DFT results

formula	symmetry	case	functional	remark	result
amorphous SiBCN containing 8 atomic percent hydrogen (modeled as Si28B24N54C8H10)	-	one CO molecule, at one cell's bottleneck, in a ring of 4 Si, 4 B, 2 C and 6 N atoms, centred 1.84 Å from the nearest atom of the undisturbed glass, closest contact O to H 1.88 Å, at the transition state	r2SCAN+rVV10	the glass is a bond-switching model; for the intact gas, which may also react with the glass	highest harmonic frequency from the guest-only partial Hessian 2010 cm-1; 2nd highest harmonic frequency of the guest (host atoms fixed) 350 cm-1; 3rd highest harmonic eigenfrequency of the guest with the glass immobilised 310 cm-1; 4th highest harmonic eigenfrequency of the guest with the glass immobilised 250 cm-1; 5th highest harmonic eigenfrequency of the guest with the glass immobilised 130 cm-1
reaction WF6(g) + 3/2 SiH3CH3(g) → W(s) + 3/2 SiF4(g) + 9/4 H2(g) + 3/2 CH3(g)	-	-	r2SCAN+rVV10//rev-vdW-DF2	this method missed its lab check, putting depositions too far uphill	electronic energy of reaction -2.24 eV; free energy change of the reaction at 200 °C, 1 bar of each gas -4.04 eV; free energy change of the reaction at 300 °C, 1 bar of each gas -4.37 eV; free energy change of the reaction at 400 °C, 1 bar of each gas -4.70 eV
lone rhodium atom on a free-standing one-layer 1H-MoSe2 membrane with one vacant Se column (two Se atoms missing)	-	-	r2SCAN+rVV10	this method missed its lab check	adsorption energy at the most stable site, relative to the isolated atom (positive = bound) 4.60 eV; most favourable site energy per Rh atom relative to bulk Rh 1.19 eV; energy at the most stable site relative to an adatom on the pristine sheet -1.90 eV
low-density amorphous InGaZnO4 (5.53 g/cm³)	-	In atom (bonded to 6 O; 3.59 Å from the defect) at an O vacancy holding one H (charge -1; as H on metal; the missing O was bonded to 3 In and 1 Ga; nearest metals Zn at 1.4 Å, In at 1.8 Å, In at 2.3 Å, Ga at 3.0 Å and Ga at 3.5 Å)	HSE06 on r2SCAN geometries	such values missed their lab check, which had only other elements; a learned potential made the glass; metals trap two of the electrons, and in HSE06 such forms are almost never as stable as charge +1; includes a lasting rearrangement of the glass	¹¹⁵In nuclear quadrupole coupling constant (C_Q) -131 MHz
pseudomorphic Pd film on Au(110)	-	3 ML	r2SCAN+rVV10	-	work function 4.82 eV; min. distance, first deposited layer to substrate gold atoms 2.77 angstrom; Bader partial charge per atom in the first layer 0.06 e; magnitude of the Hirshfeld spin moment per top-layer atom 0.41 Bohr magnetons; surface-layer d-band centre with respect to the Fermi level -1.67 eV
Gd/Sc co-doped Hf0.5Zr0.5O2 (6.25/6.25 cat.%, antipolar o-phase, Pbca) with 3.12% of its O sites vacant for charge balance	-	zero external stress, random alloy modelled by one Hf14Zr14Gd2Sc2O62 SQS	r2SCAN+rVV10	not checked against measurements	pseudocubic lattice parameter, shortest axis 5.057 angstrom; second-longest pseudocubic lattice parameter 5.100 angstrom; longest pseudocubic lattice constant 5.229 angstrom
diamond cubic elemental silicon	-	N(i)-S(Si) complex, charge +1, atom: N with 3 Si at 1.71 to 1.76 Å, part of the defect	r2SCAN ΔSCF	such values missed their lab check; one k-point can split like atoms by about 0.3 eV	N 1s core-level shift with respect to N_Si in the -1 charge state -0.17 eV; initial-state component of the N 1s XPS chemical shift, referenced to nitrogen substituting for silicon in the -1 charge state -0.50 eV; final-state contribution to the N 1s core-level shift relative to N on the Si site in charge state -1 0.33 eV
the asymmetric 48.2° grain boundary (5 -7 1)/(-1 -1 1) (Σ15) in fcc Al	-	-	DFT-r2SCAN	not checked against measurements; sensitive to the k-points	grain boundary energy (γ_gb) 0.6 J/m²
Σ3 (77-5)/(-1 -1 11)[1-10] asymmetric tilt grain boundary in rock-salt TiN	-	-	PBEsol + Landauer transport	the same calculation in r2SCAN missed its lab check on pure metals' clean boundaries	specific resistance 1.94 fΩ m²; average probability that an electron coming from the (77-5) grain is reflected 72.3 %; average probability that an electron coming from the (-1 -1 11) grain is reflected 68.2 %; area-normalized Landauer conductance 0.3630 ×10¹⁵ S/m²
H3O⁺-assisted cleavage of the Si–N bond of Si(OH)F2-NHSiH3 (a Si3N4 model cluster) by HF in water	-	3 more waters included explicitly, 1 mol dm⁻³ etchant with its components already associated, proceeds associatively	ωB97M-V/SMD//B3LYP-D4	this method missed its lab check; no saddle was found, so a constrained structure stands in for it	Gibbs free energy of TS3 (Si-N bond cleavage) relative to the separated reactants at 25 °C -4.8 kJ mol⁻¹
additional sodium atom in the amorphous SiO2 matrix	-	ε_F = E_g/2, referenced to the VBM	r2SCAN+rVV10 on r2SCAN geometries	not checked against measurements; a learned potential made the glass	equilibrium charge state 1 e
an O vacancy holding two H in amorphous In-Ga-Zn oxide (In:Ga:Zn = 1:1:2)	-	-	HISS	a learned potential made the glass; not checked against measurements	std. dev. of the charge-state transition level ε(+2/0) over sites 0.28 eV; SD of the (+2/0) CTL over sites, with any downhill hop taken in both charge states 0.30 eV
4H-SiC	P63mc	Mo on Si's site, on the quasi-cubic site of Si, net spin 2 μB at charge 0 and 3 μB at charge -1	DFT-r2SCAN	the spin is unsure; one charge would lose its carrier to a band; such values missed their lab check	emission linewidth at 0 K for hole capture by the -1 charge state 0.36 eV
B-O bond cleavage in BF2-OSi(OH)3 (a borosilicate glass cluster model) by F⁻ in aqueous solution	-	3 additional explicit H₂O, etchant at 1 mol L⁻¹, associative reaction path	ωB97M-V/C-PCM//B3LYP-D4	this method missed its lab check; no saddle was found, so a constrained structure stands in for it; in ωB97M-V/SMD it lies below a neighboring minimum, so is no barrier from that side	ΔG‡(TS1) vs. separated reactants (B–O formation, 25 °C) 2.4 kJ mol⁻¹
amorphous Al2O3/amorphous In3GaZn2O8 heterostructure	-	O atom (bonded to 1 Sn at 2.11 Å and 2 In at 2.15 to 2.22 Å; bonded to the added Sn; 6.7 Å into the amorphous In3GaZn2O8 from the interface) at Sn on In's site with added H (charge +2; 7.1 Å into the amorphous In3GaZn2O8 from the interface) in a stack	DFT-HSE06	one small model of the interface	net charge on O from ground-state IAO population analysis -0.83 e
rutile titanium(IV) oxide	-	Va(O) defect, charge +1, spin 1/2, about Cs symmetry, nucleus: O with 3 Ti at 1.75 to 2.03 Å, 2.03 Å from the atom with the most spin	r2SCAN on HSE06 geometries	the defect's images may have set the spin's place; its structure isn't quite that of the measured centre; in a test radical the isotropic part was over 25% off the all-electron value	¹⁷O A_iso 3.76 MHz; anisotropic part b of the ¹⁷O hyperfine interaction (A∥ = a_iso + 2b) -1.73 MHz
BN	F-43m	interstitial Ta, with the pure elements as reservoirs	DFT-HSE06	a lower state may be missing; a hybrid suits this metal reservoir poorly; not checked against measurements	E_f(q = +3, E_F = E_VBM) 12.76 eV
amorphous In-Ga-Zn oxide (In:Ga:Zn = 1:1:4)	-	O atom (bonded to 1 In, 1 Ga and 1 Zn; 2.85 Å from the defect) at an O vacancy holding two H (charge 0; as two H on metals; the missing O was bonded to 1 In and 3 Zn; nearest metals Zn at 1.9 Å, Zn at 2.1 Å, Zn at 2.3 Å, In at 2.6 Å and Zn at 3.1 Å)	DFT-r2SCAN	not checked against measurements; a learned potential made the glass; with the core hole its sign may differ	initial-state chemical shift of the O 1s binding energy from its mean in the defect-free film 0.51 eV; O 1s binding energy shift in the initial-state approximation, relative to the same atom without the defect 0.12 eV
substitutional Cl_O in a TiN(111)/o-Hf0.5Zr0.5O2/TiN(111) stack	-	site coordinated to 3 Ti and 1 Zr, 1.6 Å from the electrode's surface plane at interface 1, 6.3×10¹³ cm⁻²	DFT-HSE06	one site in one model; the defect moves or rebonds away from this site; run without spin; not checked against measurements	defect formation energy at the electrode Fermi level, referenced to Cl2 and O2 molecules 3.50 eV
gas-phase electron-impact dissociative ionization C2F3Br + e⁻ → F⁺ + CF2CBr + 2e⁻	-	parent molecule: bromotrifluoroethylene	r2SCAN-D4//ωB97X-D3(BJ)	-	thermochemical onset at 0 K 22.40 eV
additional iridium atom in the amorphous TiSi matrix	-	seeded in the largest open-volume sites and relaxed, site-averaged	PBEsol on r2SCAN geometries	not checked against measurements; a learned potential made the glass	heat of solution relative to bulk Ir -1.29 eV
gaseous Rh(OMe)	-	name: methoxorhodium	ωB97M-V//ωB97X-D3(BJ)	the singlet is spin-contaminated, so the true gap may differ much	singlet–triplet electronic energy gap (E_S − E_T) 0.21 eV
intermediate 1 in the scission of the Si-O bond of SiO2 (cluster model Si(OSiH3)F2-OSiH3) by HF in an aqueous medium	-	6 further explicit waters, etchant at 1 mol/L, associative path; at this point: adduct	ωB97M-V/SMD//B3LYP-D4	-	Wiberg bond index of the Si–O bond to the leaving group 0.67; intrinsic atomic orbital (IAO) charge on the Si center 1.99 e; partial charge on the leaving oxygen from intrinsic atomic orbital analysis -1.01 e
an isolated pair of neutral Mo and Rh atoms	-	lowest electronic state found, relative to the separate atoms	scalar-relativistic PBE0	not checked against measurements	interaction energy ΔE_int at 0.3 Å 11111.9 eV; interaction energy ΔE_int at 0.35 Å 7619.7 eV; interaction energy ΔE_int at 0.4 Å 5307.7 eV; interaction energy ΔE_int at 0.45 Å 3738.7 eV; interaction energy ΔE_int at 0.5 Å 2721.7 eV; interaction energy ΔE_int at 0.6 Å 1548.7 eV
TiSi2	Fddd	P migration by the interstitial mechanism, at rest P takes a site of Si and pushes that atom out, with a the shortest axis and c the longest, in the fastest direction, along [100], under 1 bar of P2, as if the solution stayed dilute and no compound formed	r2SCAN+rVV10 + harmonic transition-state theory on rescaled r2SCAN geometries and vibrations	not checked against measurements; a lower, broken-up form of the interstitial isn't counted; one saddle of the network is mostly a move of host atoms, with an assumed prefactor; an unconverged hop may be higher	base-10 logarithm of the permeability in atoms per meter per second at 100 °C -1.0; base-10 logarithm of the permeability in atoms per meter per second at 400 °C 6.9; base-10 logarithm of the permeability in atoms per meter per second at 800 °C 10.6
clean (0001) surface of ruthenium	-	HfCl4 adsorbed on a full inhibitor layer of isopropanol (bound by iPrOH → C3H7O* + ½ H2; 3.8 per nm²), 1.57 nm² supercell	transition-state theory on optB88-vdW//r2SCAN+rVV10	not checked against measurements; it binds more strongly between the inhibitors; rates may be too high at low temperature; with estimated vibrations	log10 of the molecular desorption rate constant in s⁻¹ at 150 °C 11.6; log10 of the molecular desorption rate constant in s⁻¹ at 250 °C 12.6
unimolecular decomposition of RhOCl2(g) to RhOCl(g) and Cl(g)	-	-	r2SCAN-D4//ωB97X-D3(BJ)	not checked against measurements	D_0 3.21 eV
isolated Rh adatom at the A step of stepped Ir(111) (square microfacet)	-	-	transition-state theory on RPBE with r2SCAN+rVV10's prefactor	the same calculation in r2SCAN+rVV10 missed its lab check on barriers	jump rate per path parallel to the step at its foot, 25 °C 0.0039 s⁻¹; jump rate per path parallel to the step at its foot, 100 °C 4.4 s⁻¹; jump rate per path parallel to the step at its foot, 250 °C 13000 s⁻¹; jump rate per path parallel to the step at its foot, 400 °C 1.1e+06 s⁻¹
the reaction H2* + F* → HF* + H* on Al-terminated Al3Ta(110)	-	-	rev-vdW-DF2	not checked against measurements	ΔE_rxn (species adsorbed separately) 1.51 eV
F⁻ attack on a Sn(OH)3-OSn(OH)3 cluster representing SnO2 with Sn–O bond rupture in aqueous medium	-	3 added explicit waters, c(etchant) = 1 mol/L, via initial addition of the new group to the metal	PBE0-D3(BJ)/SMD//B3LYP-D4	this method missed its lab check; another path, with a much lower barrier, may be taken instead; the metal has fewer neighbors than in many solids, so may react far more easily than its film; the metal may hold too few waters; ωB97M-V's barriers on metals are below measured ones; forms with a further bridge, which can be much lower, were left out	Gibbs free energy of activation ΔG‡ at 25 °C for the greatest climb from the reactants or any previously reached minimum 35.7 kJ mol⁻¹; log₁₀(k_TST/s⁻¹) per bond (25 °C, [etchant] = 1 M) 6.5
aluminum-doped ZrO2 in the polar Pca2_1 phase, Al on 6.25% of cation sites with compensating V_O on 1.56% of O sites	-	coherent with the (001) plane of the polar phase at +1% biaxial strain, in its own most stable orientation, one SQS supercell (Zr30Al2O63)	r2SCAN+rVV10	-	effective coordination number of Al 4.9; mean bond length around Al 1.894 angstrom; effective coordination number of Zr 6.4; mean bond length around Zr 2.139 angstrom; effective coordination number of O 3.2; mean bond length around O 2.120 angstrom
fluorite-type cobalt disilicide	Fm-3m, cubic	Va(Co)-Mo(Co) complex, at the energy minimum of the migration path	DFT-PBEsol	not checked against measurements	trace of the relaxation volume tensor 5.1 Å^3